Calculated properties

Calculations on orthorhombic HgAuCsTeSe (Pmma, No. 51) (2 + 2 superlattice) with vdW-DF3-opt2 (remark: doubtful: it includes the strain energy of another functional's geometry) yield an E_f of -0.47 eV atom⁻¹.

Calculations on CdHgAs2P2 (C2) (1 + 1 superlattice) with r²SCAN yield a density of 6.040 g/cm3, a mean distance to the closest neighbouring atom of 2.420 angstrom, a unit-cell parameter a of 11.18 angstrom, a lattice constant b of 4.625 angstrom, a lattice parameter c of 7.613 angstrom and a β angle of the conventional unit cell of 132.8 deg.